First-principles data

formula & space group & system & functional & remark & result \\
\hline
hexagonal LaThRu₆B₄ & P6/mmm, hexagonal & - & LDA (VWN) & - & density of states within about 0.4 eV of the Fermi level 0.706 states/eV per atom \\
trigonal Al₃P₂As & P3m1, trigonal & +0.5% axial strain in the [0001] direction & PBE & - & volume 21.8 Å³ per atom \\
Co2CTe & Pmn21 & - & PBE & - & energy of formation 0.27 eV per atom \\
Ru2PtAgAl & I4mm & +4.5% uniaxial strain along [110] & WC & doubtful & energy relative to the unstrained cell 14.13 meV/atom \\
BaSrSi4 & I-4m2 & -1.5% biaxial strain in the (001) plane & PBEsol & - & density of states within about 0.2 eV of the Fermi level 0.281 states/eV per atom; energy relative to the unstrained cell 3.838 meV/atom; mean in-plane stress, positive in tension -1.785 GPa \\
cubic Al₄PN₃ & P4̄3m, cubic & - & revPBE+D3(BJ) & - & volume 12.3 Å³ per atom \\
orthorhombic Sr₂BiTaO₆ & Amm2, orthorhombic & - & PBEsol & - & density 6.684 g/cm³; mean distance to the nearest neighbour 2.085 Å; lattice constant a 8.175 Å; lattice constant b 6.169 Å; lattice constant c 6.514 Å; mean distance from the Bi site to its 6 nearest neighbours 2.292 Å \\
hexagonal Zr₂TiC & P6₃/mmc, hexagonal & under biaxial strain of -0.8% in the (0001) plane & PET-OMat-S (machine-learned potential) & - & volume 17.3 Å³ per atom \\